Q: What does r²SCAN+rVV10 give for C$_{12}$H$_{16}$Cd$_{5}$Cl$_{2}$N$_{28}$O$_{2}$ (No. 2)?
A: The C–H nearest-neighbor distance is 1.09 Å, the NN N–N separation is 1.15 Å, the C–N nearest-neighbor distance is 1.33 Å, the C–O nearest-neighbor distance is 1.43 Å, the Cd–N nearest-neighbor distance is 2.29 Å and the Cd–Cl nearest-neighbor distance is 2.55 Å.